First-principles data

With vdW-DF-cx, we obtain for O6 Si1 Sn2 Ti1 (R3) (remark: doubtful: it includes the strain energy of another functional's geometry) a formation energy per atom of -2.34 eV atom⁻¹.